First-principles data

At the HSE06 level, Au2YGe2 (I4/mmm, tetragonal) (P = 6 GPa) shows a density of states N(E) averaged over approximately E_F ± 0.2 eV of 0.168 states/eV per atom. According to r²SCAN, Ga4HgSb4Te (R3m, rhombohedral) (-1% [11-20] uniaxial strain) has an average Poisson strain of 0.237 %. According to r²SCAN+SOC, Zn2HgAsI3 (Pm) has an E_form of -0.55 eV/atom. According to r²SCAN+D3(BJ), gallium(II) sulfide (GaS) (R-3m, rhombohedral) (shear strain of +2.25% between the [11-20] and [0001] directions) has a lowest q = 0 optical phonon frequency ν_opt (minus sign if imaginary) of 75.41 1/cm. At the GW (G₀W₀@r²SCAN) level, Mg2Na2PSb (P4mm, tetragonal) shows a computed band-gap energy of 1.87 eV. At the r²SCAN+rVV10 level, AlNiTa (P-6m2, hexagonal) (lattice fixed to that of TaNiGa) shows a total magnetic moment per atom of 0.08 μB per atom. According to HSE06, RbLiI2O6 (Pm) has a lowest q = 0 optical phonon frequency ν_opt (minus sign if imaginary) of 40.70 1/cm. At the rVV10 level, PbCdBr2I2 (C2/m) (+1.12% shear strain between [010] and [001]) shows an E_strained − E_unstrained of 0.153 meV atom⁻¹ and a tangential stress of 0.121 GPa. According to MACE-MPA-0 (machine-learned potential), 4H-silver (P63/mmc, hexagonal) (-2.4% [11-20] uniaxial strain) has an E_strained − E_unstrained of 2.871 meV atom⁻¹ and a σ_uniaxial (tensile > 0) of -2.271 GPa. According to PET-OMAD-S+D3(BJ) (machine-learned potential), zircon-type lanthanum vanadate (+2% [001] uniaxial strain) has a Tr(κ_L)/3 at 300 K of 2.995 W/(m·K), a 300 K lattice thermal conductivity (LTC) transverse to the c axis of 2.496 W/(m·K), a c-axis κ_lat at 300 K of 3.995 W/(m·K) and an isotopically pure lattice thermal conductivity κ_pure at 300 K, averaged over x, y and z of 2.998 W/(m·K). At the GGA-PBEsol level, Ba2CN2F2 (P-3m1, trigonal) (lattice fixed to that of Sr2CN2F2) shows a computed lowest direct bandgap of 4.231 eV. According to revTPSS, Cd4Se2STe (Pm, monoclinic) has an E_form of -0.49 eV/atom. At the BEEF-vdW level, AlIrHfCa (F-43m, cubic) shows an optical transition energy (median) of 2.429 eV, a Poisson's ratio ν_H in the Hill approximation of 0.311, a polycrystalline longitudinal elastic wave velocity v_l of 4.376 km/s, an aggregate shear-wave velocity V_S of 2.294 km/s and an elastic-constant Debye temperature T_D of 290.4 K. At the PET-OMAD-S (machine-learned potential) level, Al3PAsSb (Cm, monoclinic) shows a Voigt–Reuss–Hill shear modulus of 35.29 GPa, a VRH Young's modulus of 89.68 GPa, a Poisson's ratio ν_H in the Hill approximation of 0.271, a Vickers hardness (empirical model) of 5.329 GPa, a polycrystalline longitudinal elastic wave velocity v_l of 5.596 km/s and an aggregate shear-wave velocity V_S of 3.139 km/s. At the GGA-PBEsol level, GeSi4C5 (I-4, tetragonal) shows a bulk modulus of 214 GPa. According to GGA-PBEsol, ZrMo2O8 (Pmn21) has a low-frequency dielectric constant of 12.4. At the r²SCAN level, CdCu2SiS2Se2 (Fmm2, orthorhombic) (P = 2 GPa) shows a cell volume per atom of 20.2 Å3/atom. At the r²SCAN level, NaZnSeH (R-3m) (-1.5% biaxial strain in the (11-20) plane) shows a low-frequency dielectric constant of 9.3. At the HSE06 level, Al3Cu2PdZr3 (P-62m, hexagonal) (remark: without LO-TO splitting) shows a top zone-centre optical mode of 339 1/cm. According to r²SCAN, SrBa2S3 (Immm, orthorhombic) has a cell volume per atom of 31.3 Å3/atom. At the r²SCAN+SOC level, HgAg2SiSTe3 (Cm, monoclinic) shows an E_form of -0.21 eV/atom. According to HSE12, RhAlW2 (Pmm2, orthorhombic) has a density of states N(E) averaged over approximately E_F ± 0.2 eV of 0.326 states/eV per atom and a ⟨v_F⟩ of 5.413 10⁵ m/s. According to HSE06, CuSrLiF6 (P312, trigonal) (+1.5% [1-100] uniaxial strain) (remark: without LO-TO splitting) has a top zone-centre optical mode of 524 1/cm. According to r²SCAN, Al2In4P3Sb3 (P3m1, trigonal) (+0.8% [11-20] uniaxial strain) has an average Poisson strain of -0.238 %.